First-principles data

Within DFT-PBE, TiTa₂NbAl₈ (Imm2) is found to have a density of states N(E) averaged over approximately E_F ± 0.4 eV of 0.452 states/eV per atom.
copper(I) tetrathiophosphate (P2₁) was studied in rSCAN, where its density of states N(E) averaged over approximately E_F ± 0.4 eV equals 0.449 states/eV per atom.
ordered TiGe₀.₅Si₁.₅ (P2/c) (+3% biaxial strain in (001), no Poisson relaxation) was studied in DFT-PBEsol, where its density of states N(E) averaged over approximately E_F ± 0.4 eV equals 0.371 states/eV per atom, its energy relative to the unstrained structure equals 23.32 meV per atom and its direction-averaged in-plane stress σ_ip (positive for tension) equals 8.561 GPa.
Within rSCAN, LiPbTiH₆ (P4₂/mmc) is found to have a density of states N(E) averaged over approximately E_F ± 0.4 eV of 0.257 states/eV per atom.
Within WC, ScVNb₂O₈ (C222) is found to have a density of states N(E) averaged over approximately E_F ± 0.4 eV of 0.369 states/eV per atom, a spin polarization around the Fermi energy of 87.28 % and a maximum spin magnetic moment on a single atom of 1.595 μ_B.
Sb₂PI (P3m1) (under 4.5 GPa pressure) was studied in DFT (LDA), where its density of states N(E) averaged over approximately E_F ± 0.4 eV equals 0.397 states/eV per atom.
ordered MoSe₀.₅Te₁.₅ (Pm) (biaxial ε_∥ = +1%, (001) plane) was studied in DFT (LDA), where its density of states N(E) averaged over approximately E_F ± 0.4 eV equals 0.361 states/eV per atom, its energy relative to the unstrained structure equals 2.519 meV per atom and its direction-averaged in-plane stress σ_ip (positive for tension) equals 1.647 GPa.
Within DFT-PBEsol, TiVO₄ (P-42₁m) (uniaxial ε_[110] = +2%, ε_⊥ = 0) is found to have a density of states N(E) averaged over approximately E_F ± 0.4 eV of 0.387 states/eV per atom, a spin polarization around the Fermi energy of 81.66 %, a maximum spin magnetic moment on a single atom of 0.808 μ_B, an energy relative to the unstrained structure of 4.854 meV per atom and a σ (uniaxial, tension positive) of 7.340 GPa.
Ti₅B₂Si (I4/mcm) (using the V₅B₂Si cell parameters) was studied in SCAN, where its density of states N(E) averaged over approximately E_F ± 0.4 eV equals 1.056 states/eV per atom.
Nb₃MoS₇Se (P3m1) (biaxial ε_∥ = +1.5%, (0001) plane) was studied in GFN1-xTB (tight binding), where its density of states N(E) averaged over approximately E_F ± 0.4 eV equals 0.748 states/eV per atom, its energy relative to the unstrained structure equals 3.740 meV per atom and its direction-averaged in-plane stress σ_ip (positive for tension) equals 2.094 GPa.
Within BLYP, HfZrNb2S8 (P2/m) is found to have a density of states N(E) averaged over approximately E_F ± 0.4 eV of 0.670 states/eV per atom.
Within DFT-PBE, ordered Si₁.₅Ge₀.₅C (P3m1) (under 6 GPa pressure) is found to have a density of states N(E) averaged over approximately E_F ± 0.4 eV of 0.176 states/eV per atom.
Within revPBE, WMo₆CrN₈ (Pm) is found to have a density of states N(E) averaged over approximately E_F ± 0.4 eV of 0.456 states/eV per atom.
Within PBE+D3(BJ), lanthanum ditelluride (Pa-3) (remark: doubtful) is found to have a density of states N(E) averaged over approximately E_F ± 0.4 eV of 0.855 states/eV per atom.
RuCo₂Pt₂Si₁₀ (I4mm) (under 12 GPa pressure) was studied in revTPSS, where its density of states N(E) averaged over approximately E_F ± 0.4 eV equals 0.270 states/eV per atom.
MgCo₆Ge₆ (P6/mmm) was studied in rSCAN, where its density of states N(E) averaged over approximately E_F ± 0.4 eV equals 0.487 states/eV per atom.
Within DFT (r2SCAN), ZrTa₂C₃ (P-3m1) is found to have a density of states N(E) averaged over approximately E_F ± 0.4 eV of 0.266 states/eV per atom.
Within optB88-vdW, CoNi₃Si₈ (Pm-3m) (biaxial ε_∥ = +1.5%, (001) plane) (remark: doubtful) is found to have a density of states N(E) averaged over approximately E_F ± 0.4 eV of 0.181 states/eV per atom.
Within WC, ordered Mg₀.₅Cd₁.₅CuO₃ (P3m1) is found to have a density of states N(E) averaged over approximately E_F ± 0.4 eV of 0.305 states/eV per atom.
Within DFT (r2SCAN), Nb₅MoC₃P₃ (P3m1) is found to have a density of states N(E) averaged over approximately E_F ± 0.4 eV of 0.497 states/eV per atom.
Within DFT-PBE, HfPt₆Si₆ (P6/mmm) (under 10 GPa pressure) (remark: doubtful) is found to have a density of states N(E) averaged over approximately E_F ± 0.4 eV of 0.434 states/eV per atom.
Within DFT (LDA), ordered Ti₃Al₀.₅In₀.₅C (Pmma) (+3% biaxial strain in (100), no Poisson relaxation) is found to have a density of states N(E) averaged over approximately E_F ± 0.4 eV of 0.752 states/eV per atom.
WNb₃S₇Se (P3m1) (biaxial ε_∥ = -0.5%, (0001) plane) was studied in GFN1-xTB (tight binding), where its density of states N(E) averaged over approximately E_F ± 0.4 eV equals 0.764 states/eV per atom, its energy relative to the unstrained structure equals 0.293 meV per atom and its direction-averaged in-plane stress σ_ip (positive for tension) equals -0.756 GPa.
Within PW91, ordered Fe₂Sb₀.₅P₀.₅ (P4mm) (using the Fe₄AsP cell parameters) is found to have a density of states N(E) averaged over approximately E_F ± 0.4 eV of 0.962 states/eV per atom and a maximum spin magnetic moment on a single atom of 2.061 μ_B.